Calculated properties

| crystal | symmetry | theory | result |
|---|---|---|---|
| (110) CeCuGe₂ surface | #63 | r2SCAN meta-GGA | surface formation energy 1.08 J/m^2 |
| Ca₂P₂S₆ | #14 | an estimate of Ce³⁺'s light (r2SCAN+U ΔSCF and a learned potential's force constants, scaled to measurement) | estimated E_em (Ce³⁺, 5d→4f) 2.73 eV |
| LaAs₂P₃ | #11 | derived from HSE06, and from the study of doping limits (r2SCAN, against HSE06's band edges) | separation of the n-type and p-type Fermi-level pinning energies 1.67 eV |
| (102) MgHgCd₂Te₄ surface | #121 | r2SCAN meta-GGA | surface formation energy 0.27 J/m^2 |